First-principles data

We ran r²SCAN+rVV10 on CsTa25Te6Se4 in P4 and found that its weighted surface energy γ̄ (Wulff shape) is 0.42 J/m², its area fraction of the dominant facet family in the Wulff shape is 79 %, its degree of flatness of the equilibrium particle shape is 7.37, its elongation of the equilibrium crystal habit is 1, its degree of sphericity of the equilibrium crystal habit is 0.51 and its E_form (5 nm NP) is -0.176 eV per atom.

When a (100)-oriented surface of La3MgO in Pm-3m is calculated with DFT (r2SCAN), the r2SCAN molecular adsorption energy of H2 is -0.22 eV.

When FePd in P4/nmm is calculated with DFT (r2SCAN), the volumetric mass density is 9.82 g/cc, the formation energy with respect to competing phases is 4 meV atom⁻¹, the cohesive energy is 4.49 eV per atom and the total DOS at the Fermi energy is 0.61 per eV per atom.

We ran DFT (r2SCAN) on a (10-12)-oriented surface of Mg2CdS3 in P-3m1 and found that its ionisation energy is 5.6 eV.

When NaY2S3 in P-3m1 is calculated with DFT (PBEsol), the E_form is -2.0 eV per atom.

When MgSe in Cmc21 is calculated with DFT (r2SCAN), the mean atomic volume is 24 Å^3/atom.

When TlCu3O4 in P4/mmm is calculated with r²SCAN+U+rVV10, the mean atomic volume is 13 Å^3/atom.

When CsSc10Hf4Te24 in C2/m is calculated with r²SCAN+rVV10, the bulk modulus K is 24 GPa.

When HfTa2B2C2 in P-6m2 is calculated with DFT (PBEsol), the shear modulus is 231 GPa and the Young modulus is 554 GPa.

When Ta6Au2C3 in R-3m is calculated with DFT (r2SCAN), the volumetric mass density is 15.73 g/cc, the formation energy with respect to competing phases is 6 meV atom⁻¹, the cohesive energy is 7.56 eV per atom and the total DOS at the Fermi energy is 0.27 per eV per atom.

When α-PbBiVO5 is calculated with DFT (r2SCAN), the volumetric mass density is 7.03 g/cc, the formation energy with respect to competing phases is -9 meV atom⁻¹ and the cohesive energy is 4.94 eV per atom.

When a (010)-oriented surface of WGaB in Cmcm is calculated with DFT (r2SCAN) (remark: on (010), next to Ga), the H2 dissociated-state energy with the fragments next to each other (r2SCAN meta-GGA) is -1.04 eV.

We ran hybrid DFT (HSE06) on CuSiB6 in Cmce and found that its computed bandgap energy is 1.5 eV.

We ran r²SCANh on AgBi8Sc7(BO3)16 in P-1 and found that its computed bandgap energy is 1.6 eV.

When Li10RhIrPd8In12 in F-43m is calculated with r²SCAN+rVV10, the shear modulus is 31 GPa and the Young modulus is 85 GPa.

When the Vac(Ru)[0] defect in Ta3Ru8Sn5 in Cm is calculated with DFT (r2SCAN), the change in total supercell magnetisation on introducing a vacancy is 0.00 μB.